First-principles data

crystal	system	functional	remark	result
In2O3 with an amorphous structure	O atom (bonded to 4 In; 3.83 Å from the defect) at interstitial H (charge -1; as H on metal; nearest metals In at 1.8 Å, In at 2.0 Å, In at 2.2 Å, In at 3.0 Å and In at 3.4 Å)	DFT-r2SCAN	such values missed their lab check; a learned potential made the glass; usually not the lowest form at this charge; includes a lasting rearrangement of the glass	quadrupole coupling C_Q of ¹⁷O -2.31 MHz; field-gradient asymmetry η 0.09
amorphous InGaZnO4 cooled from the melt at 270 K/ps	O atom (bonded to 1 In and 2 Ga; 2.66 Å from the defect) at interstitial H (charge -1; as H on metal; nearest metals Zn at 1.6 Å, Zn at 2.0 Å, In at 2.7 Å, Ga at 2.8 Å and Zn at 3.1 Å)	DFT-r2SCAN	such values missed their lab check; a learned potential made the glass; usually not the lowest form at this charge; includes a lasting rearrangement of the glass	quadrupole coupling C_Q of ¹⁷O 5.56 MHz; field-gradient asymmetry η 0.45
amorphous In-Ga-Zn oxide (In:Ga:Zn = 2:2:1)	O atom (bonded to 1 In and 2 Ga; 3.39 Å from the defect) at interstitial H (charge +1; as a hydroxyl; nearest metals Ga at 2.4 Å, Zn at 2.5 Å, Ga at 2.5 Å, Ga at 2.8 Å and In at 2.9 Å)	DFT-r2SCAN	such values missed their lab check; a learned potential made the glass; includes a lasting rearrangement of the glass	quadrupole coupling C_Q of ¹⁷O 5.27 MHz; field-gradient asymmetry η 0.16
a-In–Ga–Zn–O with cation ratio In:Ga:Zn = 10:1:1	O atom (bonded to 4 In at 2.11 to 2.23 Å), defect-free, quenched sample 3	LAK on r²SCAN geometries	such values missed their lab check; a learned potential made the glass	quadrupole coupling C_Q of ¹⁷O -1.65 MHz
amorphous In-Zn mixed oxide with a molar In-to-Zn ratio of 1:2	O atom (bonded to 1 In and 3 Zn; 3.30 Å from the defect) at interstitial H (charge +1; as a hydroxyl; nearest metals Zn at 2.3 Å, In at 2.6 Å, In at 2.8 Å, In at 2.9 Å and Zn at 3.2 Å)	LAK on r²SCAN geometries	such values missed their lab check; a learned potential made the glass	quadrupole coupling C_Q of ¹⁷O 2.03 MHz
a-In–Ga–Zn–O with cation ratio In:Ga:Zn = 4:1:1	O atom (bonded to 2 In and 1 Ga; to 2 In, 1 Ga and 1 Zn without the defect; 2.81 Å from the defect) at an O vacancy holding two H (charge +2; as one H on metal and a hydroxyl; the missing O was bonded to 2 In, 1 Ga and 1 Zn; nearest metals In at 1.6 Å, Ga at 2.4 Å, In at 2.5 Å, Zn at 2.8 Å and In at 3.7 Å)	DFT-r2SCAN	such values missed their lab check; a learned potential made the glass	quadrupole coupling C_Q of ¹⁷O 4.85 MHz; field-gradient asymmetry η 0.63
amorphous In-Ga mixed oxide with a molar In-to-Ga ratio of 1:1	O atom (neighbours Ga at 1.91 Å (which has 5 O), In at 2.09 Å (4 O), In at 2.13 Å (5 O); 3.06 Å from the defect) at an O vacancy (charge 0; the missing O was bonded to 2 In and 1 Ga; nearest metals In at 1.8 Å, In at 2.3 Å, Ga at 3.0 Å, Ga at 3.1 Å and Ga at 3.3 Å)	LAK on r²SCAN geometries	such values missed their lab check; a learned potential made the glass; the sign means little, as η is near 1	quadrupole coupling C_Q of ¹⁷O 3.56 MHz; field-gradient asymmetry η 0.97
amorphous In-Zn oxide (In:Zn = 2:1)	O atom (neighbours Zn at 1.93 Å (which has 4 O), In at 2.10 Å (5 O), In at 2.11 Å (4 O); 2.45 Å from the defect) at interstitial H (charge -1; as H on metal; nearest metals Zn at 1.7 Å, In at 2.0 Å, Zn at 2.7 Å, In at 2.8 Å and In at 3.2 Å)	DFT-r2SCAN	such values missed their lab check; a learned potential made the glass; usually not the lowest form at this charge	quadrupole coupling C_Q of ¹⁷O 5.18 MHz; field-gradient asymmetry η 0.49
a-In–Ga–Zn–O with cation ratio In:Ga:Zn = 3:1:2	O atom (bonded to 1 In and 3 Zn; 3.25 Å from the defect) at interstitial H (charge -1; as a hydroxyl; nearest metals Ga at 2.3 Å, In at 2.7 Å, In at 2.7 Å, Zn at 3.1 Å and In at 3.2 Å)	LAK on r²SCAN geometries	such values missed their lab check; a learned potential made the glass; metals trap two of the electrons, and in HSE06 such forms are almost never as stable as charge +1; includes a lasting rearrangement of the glass	quadrupole coupling C_Q of ¹⁷O 2.52 MHz
amorphous In-Ga-Zn oxide (In:Ga:Zn = 1:3:2)	O atom (bonded to 2 Ga and 1 Zn; 2.84 Å from the defect) at an O vacancy holding two H (charge 0; as two H on metals; the missing O was bonded to 2 Ga and 1 Zn; nearest metals Ga at 1.9 Å, Ga at 2.0 Å, Zn at 2.2 Å, Ga at 3.1 Å and Ga at 3.2 Å)	HSE06 on r²SCAN geometries	such values missed their lab check; a learned potential made the glass	quadrupole coupling C_Q of ¹⁷O 4.73 MHz
amorphous In-Zn mixed oxide with a molar In-to-Zn ratio of 1:1	O atom (bonded to 1 In and 2 Zn; 3.14 Å from the defect) at an O vacancy (charge 0; the missing O was bonded to 1 In and 3 Zn; nearest metals In at 1.7 Å, Zn at 1.7 Å, Zn at 1.7 Å, Zn at 2.6 Å and Zn at 3.3 Å)	DFT-r2SCAN	such values missed their lab check; a learned potential made the glass	quadrupole coupling C_Q of ¹⁷O 4.40 MHz; field-gradient asymmetry η 0.38
amorphous In-Ga-Zn oxide (In:Ga:Zn = 1:1:4)	O atom (bonded to 2 In and 2 Zn at 2.08 to 2.18 Å), defect-free, quenched sample 2	HSE06 on r²SCAN geometries	such values missed their lab check; a learned potential made the glass; the sign means little, as η is near 1	quadrupole coupling C_Q of ¹⁷O -2.30 MHz